{"formula": "BaFe2P2", "sg": "I4/mmm, tetragonal", "case": "biaxially strained by -3% in the (100) plane", "xc": "r2SCAN meta-GGA", "calculated band gap [eV]": 0.00}
{"formula": "HfSiC2", "sg": "P3m1, trigonal", "case": "P3m1 configuration, 12% heteroatomic pairs", "xc": "HSE06@PBE", "calculated band gap [eV]": 1.47}
{"formula": "Pd2GeSi", "sg": "Pmn21, orthorhombic", "case": "ε_[010] = +1%, uniaxial", "xc": "DFT (PBE)", "calculated band gap [eV]": 0.00}
{"formula": "TaWMo3N5", "sg": "P3m1, trigonal", "xc": "DFT (PBEsol)", "calculated band gap [eV]": 0.00}
{"formula": "GaScO3", "sg": "R-3", "xc": "DFT (PBEsol)", "calculated band gap [eV]": 4.34}
{"formula": "BiSbTe3", "sg": "C2, monoclinic", "xc": "HSE06 hybrid DFT", "calculated band gap [eV]": 0.35}
{"formula": "Ca2ScNbO6", "sg": "P4/mmm, tetragonal", "xc": "DFT (PBEsol)", "calculated band gap [eV]": 1.38}
{"formula": "Mg2HfGeO6", "sg": "R3, rhombohedral", "xc": "GW (G0W0 from PBEsol)", "calculated band gap [eV]": 5.73}